| Compound | Space group | Method | Result |
|---|---|---|---|
| Y3In2Ga3O12 | Ia-3d, No. 230 | HSE | volume 12 Å³/atom |
| In3Te2Se2 | R-3m, No. 166 | rev-vdW-DF2 | energy of formation -0.4 eV/atom |